Calculated properties

## Ta on S's site in free-standing monolayer 2H-MoS2
r2SCAN+rVV10 results
favored charge state with the Fermi energy at the gap centre: 1 e

## isolated Pd adatom on an unsupported 1T-ZrS2 monolayer
rev-vdW-DF2 results
favored charge state with the Fermi energy at the gap centre: 0.00 e

## H-adatom-decorated W_Mo in isolated 1L 2H-MoTe2
r2SCAN+rVV10 results
favored charge state with the Fermi energy at the gap centre: 1 e

## ordered Ge0.25Si0.75 in P-4m2, P_i center, an ordered alloy, with the pure elements as reservoirs
HSE06 results
remark: a lower state may be missing; not checked against measurements
preferred defect charge q with the electron chemical potential at mid-gap: 1 e

## In on P's site in free-standing monolayer phosphorene
r2SCAN+rVV10 results
favored charge state with the Fermi energy at the gap centre: 0.00 e

## Ni on W's site beside a vacancy of Se in free-standing monolayer 2H-WSe2
dielectric-dependent range-separated hybrid r2SCAN results
favored charge state with the Fermi energy at the gap centre: 0.00 e
highest thermodynamically stable charge state: 1 e
lowest stable charge state: -1 e

## 2H-WS2 in P63/mmc, Ce on W's site, with the pure elements as reservoirs
rev-vdW-DF2 with HSE06 band edges results
remark: not checked against measurements
preferred defect charge q with the electron chemical potential at mid-gap: -2 e

## Cr on the Mo sublattice in 2D Janus MoSSe (2H, free-standing monolayer)
rev-vdW-DF2 results
favored charge state with the Fermi energy at the gap centre: 0.00 e

## Zn on Sn's site beside a vacancy of S in free-standing monolayer 1T-SnS2
HSE06 results
favored charge state with the Fermi energy at the gap centre: 0.00 e
highest thermodynamically stable charge state: 2 e
lowest stable charge state: 0.00 e

## isolated Pt adatom on an unsupported 1T-HfSe2 monolayer
HSE06 results
favored charge state with the Fermi energy at the gap centre: 0.00 e
only stable charge state: 0.00 e

## adatom of F on free-standing puckered monolayer SnSe
rev-vdW-DF2 results
favored charge state with the Fermi energy at the gap centre: -1 e

## isolated Pd adatom on an unsupported 1T-ZrSe2 monolayer
r2SCAN+rVV10 results
favored charge state with the Fermi energy at the gap centre: 0.00 e

## an adatom of Pt on free-standing monolayer GaSe
dielectric-dependent range-separated hybrid r2SCAN results
favored charge state with the Fermi energy at the gap centre: 0.00 e
highest thermodynamically stable charge state: 1 e
lowest stable charge state: -2 e

## silicon substituting for tin in a free-standing black-phosphorus-like puckered SnS monolayer
HSE06 results
favored charge state with the Fermi energy at the gap centre: 0.00 e
highest thermodynamically stable charge state: 2 e
lowest stable charge state: 0.00 e

## OH on As's site in free-standing monolayer arsenene (buckled honeycomb)
rev-vdW-DF2 results
favored charge state with the Fermi energy at the gap centre: 0.00 e

## single-atom Cl adsorbate on the S face of unsupported Janus 2H WSSe monolayer
r2SCAN+rVV10 results
favored charge state with the Fermi energy at the gap centre: 0.00 e